a t-HfO₂ (101) slab in vacuum (P42/nmc, 6 cation layers) (indexed on a 3.6 × 3.6 × 5.2 Å cell, with 2 H2O taken up on each face, doped with 2 La for Hf and 1 O vacancy per 45 Å² cell, dopants in the outermost cation layer at the face with the lower vacuum level before doping) was studied in LDA on r2SCAN+rVV10 geometries (remark: not checked against measurements; includes the doped film's leaving its phase; includes a lasting rearrangement of the host), where its La doping energy ΔE with uptake of La₂O₃ (hexagonal) and release of HfO₂ (monoclinic) equals -0.698 eV per La.